monoclinic Tl3AgF6 (C2/m) by r2SCAN meta-GGA => electron DOS effective mass 5.8 mₑ, effective density of states at the conduction band edge at room temperature 3.5e+20 per cm³, energy separation to the next conduction band 1.56 eV, hole effective mass mh* 2.6 mₑ, density of states effective mass of holes 6.4 mₑ, valence band effective density of states Nv at room temperature 4.1e+20 per cm³
monoclinic TlCoNbSe3 (P2_1/m) by r2SCAN meta-GGA => electron DOS effective mass 1.1 mₑ, effective density of states at the conduction band edge at room temperature 3e+19 per cm³, energy offset of the next same-spin conduction band 0.02 eV, hole effective mass mh* 2.1 mₑ, density of states effective mass of holes 2.4 mₑ, valence band effective density of states Nv at room temperature 9.3e+19 per cm³
trigonal RbSnVBr6 (P312) by r2SCAN+U+rVV10 => electron DOS effective mass 14 mₑ, effective density of states at the conduction band edge at room temperature 1.3e+21 per cm³, energy offset of the next same-spin conduction band 2.30 eV, hole effective mass mh* 15 mₑ, density of states effective mass of holes 17 mₑ, valence band effective density of states Nv at room temperature 1.8e+21 per cm³
monoclinic Cs2CeSc2S6 (C2/m) by r2SCAN+rVV10 => electron DOS effective mass 35 mₑ, effective density of states at the conduction band edge at room temperature 5.3e+21 per cm³, energy separation to the next conduction band 0.15 eV, hole effective mass mh* 1.4 mₑ, density of states effective mass of holes 2.9 mₑ, valence band effective density of states Nv at room temperature 1.2e+20 per cm³
Rb2MoCl2F4 (C2/m) by r2SCAN+U => electron DOS effective mass 14 mₑ, effective density of states at the conduction band edge at room temperature 1.3e+21 per cm³, energy offset of the next same-spin conduction band 1.05 eV, hole effective mass mh* 18 mₑ, density of states effective mass of holes 10 mₑ, valence band effective density of states Nv at room temperature 8.1e+20 per cm³
orthorhombic C6H3Br3O2 (P2_12_12_1) by r2SCAN+rVV10 => electron DOS effective mass 1.1 mₑ, effective density of states at the conduction band edge at room temperature 2.8e+19 per cm³, energy separation to the next conduction band 0.14 eV, hole effective mass mh* 5.5 mₑ, density of states effective mass of holes 7.9 mₑ, valence band effective density of states Nv at room temperature 5.6e+20 per cm³
triclinic FeOF3 (P-1) by r2SCAN+U+rVV10 => electron DOS effective mass 31 mₑ, effective density of states at the conduction band edge at room temperature 4.4e+21 per cm³, energy offset of the next same-spin conduction band 0.00 eV, density of states effective mass of holes 44 mₑ, valence band effective density of states Nv at room temperature 7.4e+21 per cm³, valence-band separation Ev1 − Ev2 within the VBM spin channel 0.02 eV
triclinic FeTiF6 (P-1) by r2SCAN+U => electron DOS effective mass 22 mₑ, effective density of states at the conduction band edge at room temperature 2.6e+21 per cm³, energy offset of the next same-spin conduction band 0.00 eV, hole effective mass mh* 25 mₑ, density of states effective mass of holes 21 mₑ, valence band effective density of states Nv at room temperature 2.4e+21 per cm³
rhombohedral Na4HgAs2 (R-3m) by r2SCAN+rVV10 => electron DOS effective mass 0.23 mₑ, effective density of states at the conduction band edge at room temperature 2.8e+18 per cm³, energy separation to the next conduction band 2.11 eV, hole effective mass mh* 1.2 mₑ, density of states effective mass of holes 2.9 mₑ, valence band effective density of states Nv at room temperature 1.3e+20 per cm³
Na4Ni5(PO4)2(P2O7)2 (P21/c) by r2SCAN+U => electron DOS effective mass 14 mₑ, effective density of states at the conduction band edge at room temperature 1.4e+21 per cm³, energy offset of the next same-spin conduction band 0.00 eV, absolute energy difference between the majority- and minority-spin conduction band edges 0.00 eV, hole effective mass mh* 6.6 mₑ, density of states effective mass of holes 3.7 mₑ
tetragonal CaPb4Te5 (I4/mmm) by r2SCAN+rVV10 => electron DOS effective mass 0.86 mₑ, effective density of states at the conduction band edge at room temperature 2e+19 per cm³, energy separation to the next conduction band 0.03 eV, hole effective mass mh* 0.22 mₑ, density of states effective mass of holes 0.87 mₑ, valence band effective density of states Nv at room temperature 2e+19 per cm³
orthorhombic Cs3NaRe6(CN)6Se8 (Pmn2_1) by r2SCAN meta-GGA => electron DOS effective mass 3.6 mₑ, effective density of states at the conduction band edge at room temperature 1.7e+20 per cm³, energy separation to the next conduction band 0.00 eV, hole effective mass mh* 12 mₑ, density of states effective mass of holes 9.2 mₑ, valence band effective density of states Nv at room temperature 7e+20 per cm³